DFT results

crystal	space group	system	method	remark	result
methylated a-SiO2 (SiOCH model) with 2.8 Si-CH3 and 1.4 OH per nm²	-	reaction O-H* + Ru(dmbd)(CO)3 → O-Ru(CO)3(dmbd·H)* (Ru(dmbd)(CO)3 = tricarbonyl(2,3-dimethylbutadiene)ruthenium) at a full inhibitor layer of bis(dimethylamino)dimethylsilane (bound by SiMe2(NMe2)2 + H* → SiC4H12N* + C2H7N; 0.7 per nm²), supercell area of 1.45 nm²	HSE06-D3(BJ)//r2SCAN+rVV10	not checked against measurements; one patch of a glass that a learned potential made; the slab may have a lower form	TS energy relative to separated reactants 2.66 eV; activation barrier from the adsorbed state 3.32 eV; TS energy on the inhibited surface relative to that on the uninhibited surface, each at its best site 2.14 eV; ΔE_r for forming the adsorbed products from the non-interacting reactants 1.96 eV
8-formula-unit CaTiO3 perovskite supercell with 2 La substituted for Ca and 2 Sc for Ti	-	single SQS, zero stress, space group P1, pseudocubic axes with a ≤ b ≤ c	DFT (LDA)	not checked against measurements	cell length a 3.822 Å; lattice constant b 3.834 Å; length of lattice vector c 3.838 Å; formula-unit volume 56.22 Å3
clean W(110) surface versus an a-SiO2 surface with 4.1 OH groups per nm²	-	initial uptake of bis(2,4-dimethylpentadienyl)ruthenium with no inhibitor, gas-phase precursor at a pressure of 10 Pa	transition-state theory on optB88-vdW//r2SCAN+rVV10 (no better than guessing on published processes)	r2SCAN+rVV10 missed its lab check on sticking probabilities; first steps on ideal surfaces, not a film's selectivity; one patch of a glass that a learned potential made; the slab has a lower form; this approach missed its lab check on selectivity; uptake on SiO2 is rough; uptake on W(110) may be too high	log10 of the uptake rate ratio of W(110) to SiO2 at 250 °C 4.6; log10 of the uptake rate ratio of W(110) to SiO2 at 350 °C 4.3
wurtzite AlN	P63mc	Ti on Al's site next to interstitial H, in its lowest form at each charge	DFT (r2SCAN)	not checked against measurements	lowest principal elastic dipole moment at charge -1 and E_F = E_v (positive sign: defect expands the lattice) 4.8 eV; intermediate principal component of the defect elastic dipole in charge state -1, Fermi energy at the valence-band maximum, positive for a defect that expands the host 14.6 eV; maximum principal elastic dipole, charge -1, E_F − E_VBM = 0 (positive for expansion) 14.7 eV
one lithium atom on free-standing monolayer 1H-WSe2 with oxygen in place of one selenium of the upper face	-	-	rev-vdW-DF2 on r2SCAN+rVV10 geometries	not checked against measurements	E_a for penetration of the sheet from above, from the landing site 4.06 eV; ΔE‡ for upward passage through the sheet, relative to the landing site on the lower face 3.54 eV
lithium adatom on free-standing monolayer hexagonal BN	-	-	dielectric-dependent range-separated hybrid r2SCAN	the conduction band edge is a weakly bound state; such values missed their lab check	(+/0) donor level below the conduction band 3.28 eV
the gas-phase dissociation BH3(AsH3)⁺ → BH3 + AsH3⁺	-	-	ωB97M-V//ωB97X-D3(BJ)	not checked against measurements	ΔE_diss(0 K) 0.80 eV
Si2N2O	Cmc21	N vacancy next to an O antisite on the N site, charge -1, spin 1/2, about C1 symmetry, nucleus: Si with 1 O at 1.68 Å, 2 N at 1.76 to 1.80 Å and 1 Si at 2.36 Å, 2.36 Å from the atom with the most spin	DD-PBE0 on HSE06 geometries	the isotropic part lacks core polarization	A_iso(²⁹Si) -153 MHz; A_dip(²⁹Si) (A∥ = A_iso + 2A_dip) -17.9 MHz
a-Al2O3 with an OH site density of 7.2 sites/nm²	-	MoO2Cl2 adsorbed on a full inhibitor layer of hexamethyldisilazane (bound by SiMe3(NHSiMe3) + H* → SiC3H9* + SiC3H11N; 2.7 per nm²), supercell area of 1.11 nm²	transition-state theory on r2SCAN+rVV10	not checked against measurements; one patch of a glass that a learned potential made; the slab has a lower form; with estimated vibrations	log10 of the rate coefficient for molecular desorption in s⁻¹ at 250 °C 12.8
diamond cubic Si	Fd-3m	Cu interstitial next to substitutional Zn, charge +1, spin 1, about C3v symmetry, nucleus: Cu with 1 Zn at 2.34 Å and 6 Si at 2.55 to 2.58 Å, part of the defect, 2.58 Å from the atom with the most spin	r2SCAN on HSE06 geometries	not checked against measurements; the ground state is unsure; probably depends on the cell's size	C_Q(⁶³Cu) -0.56 MHz
AlF* + H* → Al* + HF* on the Mo(321) surface	-	-	RPBE//rev-vdW-DF2	this method puts whole depositions too far uphill	reaction energy with each species adsorbed separately 2.02 eV
O in hcp Ru at the symmetric tilt grain boundary with boundary plane (11-21) and rotation axis [1-100]	-	0.84 nm² per solute atom	DFT (r2SCAN)	not checked against measurements; the host has moments that may be an artifact	free surface segregation energy of an interstitial solute relative to bulk Ru, solute left in place on cleaving (< 0 when bound) -4.22 eV
(100) surface of antipolar orthorhombic (Pbca) ZrO2	-	long axis a, bare, lowest termination found	r2SCAN+rVV10	not checked against measurements	surface energy 2.00 J/m²
Mo2N	I41/amd	substrate-free layer, 0.75 nm thick, parallel to the (101) plane, 12 atomic planes, both surfaces ending in Mo 0.94 Å above the adjacent Mo/N plane as cut, [010] transport direction, at 300 K	PBEsol + non-self-consistent spin-orbit coupling on rescaled r2SCAN geometries	not checked against measurements	ballistic conductance per unit width G/W 4.74 G₀/nm; ballistic conductance per unit cross-sectional area 0.492 ×10¹⁵ S/m²; ballistic conductance per unit area relative to bulk 0.523; conductivity relative to bulk at the same constant relaxation time 0.369
low-density a-InGaZnO4 (ρ = 4.75 g/cm³)	-	O atom (bonded to 1 In and 2 Ga; 2.64 Å from the defect) at an O vacancy holding one H (charge -1; as H on metal; the missing O was bonded to 2 In and 1 Ga; nearest metals Ga at 1.6 Å, In at 2.3 Å, Ga at 3.3 Å, In at 3.6 Å and In at 3.7 Å)	DFT (r2SCAN)	not checked against measurements; a learned potential made the glass; metals trap two of the electrons, and in HSE06 such forms are almost never as stable as charge +1; without the cell's charged background, about 0.2 eV higher per unit of positive charge; with the core hole its sign may differ	initial-state O 1s core-level binding energy shift relative to the O average in the defect-free film -0.18 eV; O 1s BE shift (initial state only, same atom, defective minus pristine) -0.12 eV
amorphous In-Zn oxide (In:Zn = 1:3)	-	O atom (neighbours Zn at 1.88 Å (which has 4 O), Zn at 2.02 Å (5 O), Zn at 2.06 Å (4 O), In at 2.32 Å (4 O); 3.4 Å from the defect) at an O vacancy (charge 0; the missing O was bonded to 1 In and 3 Zn; nearest metals Zn at 1.7 Å, In at 1.9 Å, Zn at 1.9 Å, Zn at 2.2 Å and Zn at 3.0 Å)	r2SCAN with half a core hole	such values missed their lab check; a learned potential made the glass; it may ionize in a larger cell	E_onset(with defect) − E_onset(without defect) for the same atom's O K-edge absorption -0.05 eV; defect-induced shift of the same atom's O K-edge absorption centroid 0.08 eV
amorphous In-Ga-Zn-O (In:Ga:Zn = 1:1:2)	-	In atom (bonded to 5 O; to 6 O without the defect; 3.66 Å from the defect) at an O vacancy (charge +2; the missing O was bonded to 2 In and 2 Zn; nearest metals Zn at 2.1 Å, In at 2.1 Å, In at 2.5 Å, Zn at 2.7 Å and Zn at 3.3 Å)	LAK on r2SCAN geometries	such values missed their lab check, which had only other elements; a learned potential made the glass	nuclear quadrupole interaction constant C_Q(¹¹⁵In) -147 MHz
amorphous In-Ga-Zn-O (In:Ga:Zn = 3:1:2)	-	Zn atom (bonded to 4 O; 3.94 Å from the defect) at an O vacancy (charge 0; the missing O was bonded to 2 In and 2 Zn; nearest metals Zn at 1.7 Å, In at 2.0 Å, Zn at 2.3 Å, In at 2.5 Å and In at 3.2 Å)	DFT (r2SCAN)	not checked against measurements; a learned potential made the glass; it may ionize in a larger cell; with the core hole its sign may differ	initial-state Zn 1s core-level binding energy shift relative to the Zn average in the defect-free film 0.13 eV; Zn 1s BE shift (initial state only, same atom, defective minus pristine) -0.06 eV
C	Fd-3m	substitutional S, q = +1, spin S = 1/2	DFT (PBEsol)	from a small supercell, whose images affect the defect strongly; the force constants are rough	smallest eigenvalue of the on-site force-constant matrix of S 33.6 eV/Å²; middle eigenvalue of the on-site force-constant matrix of S 46.9 eV/Å²; on-site force constant of S along the stiffest direction 46.9 eV/Å²
single Mo atom on freestanding 1T-SnS2 monolayer with one S vacancy in the top S layer	-	-	r2SCAN+rVV10	not checked against measurements; from below, a trap on the path costs more to leave; the highest hop lies on one face, not in the crossing	E_a for penetration of the sheet from above, from the landing site 1.08 eV; ΔE‡ for upward passage through the sheet, relative to the landing site on the lower face 1.57 eV
cerium-doped SnO2 (space group P42/mnm) with 4.17% of the tin substituted (1.1×10²¹ dopant atoms/cm³)	-	periodically doped with neutral impurities, r2SCAN cell parameters from before doping, excluding SOC	TASK on r2SCAN geometries	not checked against measurements	calculated mean in-gap impurity-band position ⟨E_IB⟩ − E_VBM 2.67 eV; calculated bottom of the impurity band in the band gap, measured from the valence band maximum 2.67 eV; calculated upper edge of the in-gap impurity band relative to the VBM 2.67 eV; in-gap impurity band filling 0.0 %; proportion of the impurity-induced gap states residing on cerium 100 %; contribution of the atoms neighboring Ce to the in-gap impurity band 0.0 %
SiO2/Si(001)	-	Si atom (bonded to 1 F at 1.61 Å and 3 Si at 2.33 to 2.43 Å; bonded to the added F; 0.8 Å into the Si from the interface) at a Si dangling bond (backed by three Si) with added F (charge 0; at the interface) in a stack	r2SCAN ΔSCF on HSE06 geometries	atoms' shifts narrowly missed their lab check; one small model of the interface; the frozen core made Si's shifts 12% too large in test molecules	Si 2p BE shift (zero at the mean line inside defect-free Si) 1.10 eV
MgPd2	Pnma	r²SCAN meta-GGA geometry, axes labelled c, a, b from longest to shortest	DFT (PBEsol)	-	⟨v_F⟩ 7.22 ×10⁵ m/s
Si migration along the Σ9 (221)[1-10] symmetrical tilt grain boundary in fcc Cu	-	-	DFT (PBEsol)	the same calculation in r2SCAN missed its lab check	energy of the segregated solute minus that at its most stable site in bulk Cu -0.23 eV